Simulation summary

crystal & space group & system & functional & remark & result & expt. \\
\hline
Ca$_3$In & No. 225 & +0.75% equibiaxial strain in (111) & PBEsol & - & electronic density of states near the Fermi level (within about 0.2 eV) 0.688 states/eV per atom; average v$_F$ 4.153 10⁵ m/s; strain energy per atom 0.778 meV atom⁻¹; average in-plane normal stress (+ tensile, − compressive) 0.504 GPa & - \\
tetrataenite (NiFe) & - & under uniaxial strain of +1% in the [100] direction & LDA (VWN) & - & electronic density of states near the Fermi level (within about 0.2 eV) 0.703 states/eV per atom; average v$_F$ 4.200 10⁵ m/s; spin polarization near the Fermi level -23.75 %; largest on-site spin moment 2.479 Bohr magnetons & unstrained Fe0.5Ni0.5 (alloy, Fm-3m): ordered moment 2.6 μB (for Fe, neutron diffraction and magnetometry) \\
ruthenium tetraboride (RuB$_4$) & No. 58 & in the unit cell of FeB$_4$ & LDA & - & electronic density of states near the Fermi level (within about 0.2 eV) 0.228 states/eV per atom & - \\
Fe3CoPtNi & P3m1 & -2.25% biaxial strain in the (0001) plane & r²SCAN & - & electronic density of states near the Fermi level (within about 0.2 eV) 0.577 states/eV per atom; spin polarization near the Fermi level -60.77 %; largest on-site spin moment 2.822 Bohr magnetons & - \\
SrScB$_4$C$_4$ & No. 83 & uniaxial ε_[110] = -3%, ε$_⊥$ = 0 & PBE+SOC & - & electronic density of states near the Fermi level (within about 0.2 eV) 0.114 states/eV per atom & - \\
TiMo$_3$N$_2$ & No. 44 & - & PBE & - & electronic density of states near the Fermi level (within about 0.2 eV) 0.399 states/eV per atom & - \\
Hf3ZrN4 & Cmmm & +1.5% biaxial strain in the (001) plane, other dimensions held & PBEsol & - & electronic density of states near the Fermi level (within about 0.2 eV) 0.309 states/eV per atom; strain energy per atom 10.15 meV atom⁻¹; average in-plane normal stress (+ tensile, − compressive) 9.376 GPa & - \\
NiAg & No. 166 & - & r²SCAN & doubtful & electronic density of states near the Fermi level (within about 0.2 eV) 0.922 states/eV per atom; spin polarization near the Fermi level -65.38 % & - \\
TaMo & Cmmm & +2.25% biaxial strain in the (100) plane, other dimensions held & PW91 & - & electronic density of states near the Fermi level (within about 0.2 eV) 0.775 states/eV per atom; average v$_F$ 6.191 10⁵ m/s & - \\
VIrSi$_2$ & No. 26 & - & TPSS & - & electronic density of states near the Fermi level (within about 0.2 eV) 0.470 states/eV per atom & - \\
rhombohedral Bi2RuScO6 & R3, #146 & - & PBEsol & - & electronic density of states near the Fermi level (within about 0.2 eV) 0.424 states/eV per atom; spin polarization near the Fermi level -90.89 %; largest on-site spin moment 0.742 Bohr magnetons & - \\
ordered MnSe$_{0.25}$Te$_{0.75}$ & No. 99 & - & LAK & not the ground state & electronic density of states near the Fermi level (within about 0.2 eV) 0.936 states/eV per atom; spin polarization near the Fermi level -38.25 %; largest on-site spin moment 2.827 Bohr magnetons & - \\
ZrNb$_3$ & No. 65 & - & PBEsol & - & electronic density of states near the Fermi level (within about 0.2 eV) 1.595 states/eV per atom; average v$_F$ 3.589 10⁵ m/s & - \\
Nb2BAs & P63/mmc & - & r²SCAN & - & electronic density of states near the Fermi level (within about 0.2 eV) 0.287 states/eV per atom & - \\
PdPb4 & Ccce & - & PBEsol & doubtful & electronic density of states near the Fermi level (within about 0.2 eV) 0.506 states/eV per atom & - \\
PtCoGeSi & No. 6 & - & AM05 & - & electronic density of states near the Fermi level (within about 0.2 eV) 0.261 states/eV per atom & - \\